Calculated properties

InGaCm$_2$O$_6$ (P2$_1$/c) was studied in r²SCAN, where its K$_0$ equals 179 GPa.
Within r²SCAN, TiFe3Co8Al4 (Pm-3m) is found to have a formation energy of -0.43 eV per atom.
Within r2SCAN+U, NaMo2O4 (P-1) is found to have a cell volume per atom of 13.6 Å^3/atom.
Li2Ba2BeSi5O14 (P2) was studied in r²SCAN, where its total magnetic moment per atom equals 0.00 μ_B/atom.
Within DD-r2SCANH, CaBe(CO$_3$)$_2$ (C222$_1$) is found to have a computed bandgap energy of 10.07 eV.
Within vdW-DF-cx, LaOI (P4/nmm) is found to have a formation energy of -2.89 eV per atom.
Within r²SCAN, Hf2N2S (P-3m1) is found to have a formation energy of -2.00 eV per atom.
Within PBE, Sc$_2$Te (P$\bar{3}$m1) is found to have a computed bandgap energy of 0.00 eV.